intermetallic PdNi6In5 in #44, +1% biaxial strain in the (001) plane by SevenNet-l3i5 (machine-learned potential) => strain energy Es 1.575 meV per atom, avg. in-plane stress (+ = tension) 1.471 GPa
chromium trioxide (CrO3) in #40, +0.8% biaxial strain in the (010) plane by PBE+D3(BJ) => strain energy Es 0.189 meV per atom, avg. in-plane stress (+ = tension) 0.450 GPa